crystal	symmetry	functional	result	experiment
trigonal Co₃Al₂Si	P3̄m1	PBEsol	smallest principal value of the phonon-limited resistivity tensor at 300 K 5.26 μΩ-cm; average current spin polarisation with electron–phonon scattering alone -50 %; magnitude of the mean phonon-limited current spin polarization 50 %; phonon-limited current spin polarization P, maximized over direction 51 %	-
L12 Ni3Pt	Pm-3m	PBEsol	smallest principal value of the phonon-limited resistivity tensor at 300 K 3.70 μΩ-cm; average current spin polarisation with electron–phonon scattering alone 67 %; magnitude of the mean phonon-limited current spin polarization 67 %; phonon-limited current spin polarization P, maximized over direction 67 %	-
Ni	Fm-3m	PBEsol	smallest principal value of the phonon-limited resistivity tensor at 300 K 1.68 μΩ-cm; average current spin polarisation with electron–phonon scattering alone 74 %; magnitude of the mean phonon-limited current spin polarization 74 %; phonon-limited current spin polarization P, maximized over direction 74 %	-
tetragonal Sc₂Ta₂Os₂Pt	I4/mmm	PBEsol	smallest principal value of the phonon-limited resistivity tensor at 300 K 12.44 μΩ-cm; resistivity anisotropy ρ_max/ρ_min 3.03; line resistivity at 8 nm linewidth and 300 K (square cross-section) 23.0 μΩ-cm	-
rutile-type RuO₂	-	PBEsol	smallest principal value of the phonon-limited resistivity tensor at 300 K 40.37 μΩ-cm; resistivity anisotropy ρ_max/ρ_min 1.03; electron-phonon resistivity at 77 K in the Ziman approximation 2.49 μΩ-cm; phonon-limited TCR at 300 K 0.484 % per K; τ_Drude(300 K) 9.1 fs; unscreened plasma energy ħω_p calculated with the PBEsol functional 3.64 eV	plasma energy = 5.22 eV (Drude term of Drude-Lorentz fit, bulk)
orthorhombic FeCoB	Fmmm	PBEsol	smallest principal value of the phonon-limited resistivity tensor at 300 K 12.43 μΩ-cm; average current spin polarisation with electron–phonon scattering alone 67 %; magnitude of the mean phonon-limited current spin polarization 67 %; phonon-limited current spin polarization P, maximized over direction 74 %	-
trigonal Ta₂BSe₂	P3̄m1	PBEsol	smallest principal value of the phonon-limited resistivity tensor at 300 K 38.98 μΩ-cm; resistivity anisotropy ρ_max/ρ_min 10.28; electron-phonon resistivity at 77 K in the Ziman approximation 9.09 μΩ-cm; phonon-limited TCR at 300 K 0.38 % per K; τ_Drude(300 K) 6.7 fs; unscreened plasma energy ħω_p calculated with the PBEsol functional 3.61 eV	-